First-principles data

formula	system	theory	remark	result
Ir(111)-(2×2)-O (θ = 1/4, fcc sites)	surface Ir atom (bonded to 9 Ir, and to Cl of the adsorbate; 1.2 Å below the adsorbate-free surface's top heavy atom) beside reacted AlMeCl2 (split into AlCl2 (on Ir and O) and CH3 (on O)), adsorbate coverage of 0.98 per nm²	PBEsol ΔSCF on r²SCAN+rVV10 geometries	its lab check passed, but had no case like this; other products may be lower	core-level Ir 4f7/2 binding energy (from the Fermi level, calibrated to one measured line) 60.46 eV; core-level Ir 4f7/2 binding-energy shift (relative to the substrate's own line) -0.35 eV
reaction Rh(acac)* + H* → Rh* + Hacac* on Rh(111)	Hacac: acetylacetone (enol), acac: acetylacetonate	harmonic transition-state theory on RPBE//rev-vdW-DF2	the saddle is only one stage's, and another may be higher; DFT didn't follow the whole path	log10 of the forward rate constant in s⁻¹ (200 °C, per site at unit coverages) -1.1; log10 of the forward rate constant in s⁻¹ (300 °C, per site at unit coverages) 1.3; log10 of the forward rate constant in s⁻¹ (400 °C, per site at unit coverages) 3.0; log10 of the backward rate constant in s⁻¹ (300 °C, per site at unit coverages) 8.8
In-Ga-Zn oxide (amorphous, 3:1:2 metal atomic ratio)	In atom (bonded to 5 O; to 6 O without the defect; 2.10 Å from the defect) at an O vacancy holding one H (charge -1; as H on metal; the missing O was bonded to 3 In and 1 Zn; nearest metals In at 1.7 Å, In at 2.1 Å, In at 2.5 Å, In at 2.7 Å and Zn at 3.7 Å)	HSE06 on r²SCAN geometries	such values missed their lab check, which had only other elements; a learned potential made the glass; it may ionize in a larger cell; metals trap two of the electrons, and in HSE06 such forms are almost never as stable as charge +1; the sign means little, as η is near 1	quadrupole coupling C_Q of ¹¹⁵In 214 MHz
CH$_{3}$CH(CH)NCHCNC(CH$_{2}$)CH$_{2}$* + O* → CH$_{3}$CH(C)NCHCNC(CH$_{2}$)CH$_{2}$* + OH* step on the (111) surface of Ni	-	optB88-vdW//rev-vdW-DF2	not checked against measurements	reaction energy (each species adsorbed separately) 0.06 eV
hcp Ru(10$\bar{1}$0) / 6.9 C atoms nm⁻² / hcp Ru(10$\bar{1}$0)	layers listed bottom to top, close-packed directions aligned	PBEsol	the same calculation in r2SCAN missed its lab check; an idealized interface	work of separation (at the weakest cut) 5.51 J/m²
gas-phase reaction AsH2(SiH3) → AsH2 + SiH3	-	a collision-limit estimate on ωB97M-V//PBE0-D3(BJ)	not checked against measurements	log10 of an upper bound on the high-pressure rate constant in s⁻¹ (200 °C) -12.3; log10 of an upper bound on the high-pressure rate constant in s⁻¹ (300 °C) -7.1; log10 of an upper bound on the high-pressure rate constant in s⁻¹ (400 °C) -3.5
gas-phase MoCl$_{5}$ + Zn(C$_{2}$H$_{5}$)$_{2}$ ligand-exchange product complex before dissociation into Mo(C$_{2}$H$_{5}$)Cl$_{4}$ and Zn(C$_{2}$H$_{5}$)Cl	spin doublet	ωB97X-D3(BJ)	-	Cl-Zn Mayer bond order (shorter additional bond between the two reactants) 0.41; Cl-Zn distance (longer additional bond between the two reactants) 2.56 Å; Cl-Zn Mayer bond order (longer additional bond between the two reactants) 0.24; total Hirshfeld charge on the first reactant's atoms -0.28 e; net spin population on the first reactant's atoms 1.00
In-Ga-Zn oxide (amorphous, 2:1:1 metal atomic ratio)	O atom (bonded to 2 In and 1 Ga at 1.97 to 2.07 Å), quenched structure 1, no defects	HSE06 on r²SCAN geometries	such values missed their lab check; a learned potential made the glass	quadrupole coupling C_Q of ¹⁷O 4.39 MHz
substitutional fluorine impurity (F_O) in amorphous In-Ga-Zn-O of composition In:Ga:Zn = 5:1:3	O site, original bond lengths 2.10 Å (Zn) and 2.10, 2.12, 2.33 Å (In)	HISS	a learned potential made the glass; not checked against measurements; one site in one model	reaction energy of filling the O vacancy (negative if favourable) (from ½F2, charge 0 when empty and +1 when filled, Fermi level at the conduction band minimum) -4.32 eV; reaction energy of filling the O vacancy (negative if favourable) (from ½F2, charge +2 when empty and +1 when filled, Fermi level at the conduction band minimum) -4.77 eV
gas-phase dissociation AlCl(SMe) → Al(SMe) + Cl	-	r²SCAN-D4//ωB97X-D3(BJ)	not checked against measurements	bond dissociation energy at 0 K 3.66 eV
amorphous InGaZnO$_{4}$ quenched at 270 K/ps	In atom (neighbours O at 2.06, 2.09 and 2.19 Å; nearest metal In at 3.02 Å; 2.47 Å from the defect) with the most spin in its sphere at an O vacancy holding one H (charge 0; as H on metal; the missing O was bonded to 2 In and 2 Zn; nearest metals Zn at 1.9 Å, In at 2.0 Å, In at 2.5 Å, Zn at 2.8 Å and In at 3.5 Å)	r²SCAN	a learned potential made the glass; this form is never the stable one in HSE06	net s spin on the atom (in its PAW sphere) 0.143 electrons; net p spin on the atom (in its PAW sphere) 0.100 electrons; net d spin on the atom (in its PAW sphere) 0.004 electrons
an isolated pair of neutral Kr and W atoms	lowest electronic state found, relative to the separate atoms	scalar-relativistic r²SCAN	not checked against measurements	interaction energy (0.8 Å apart) 556.4 eV; interaction energy (0.9 Å apart) 347.2 eV; interaction energy (1 Å apart) 222.1 eV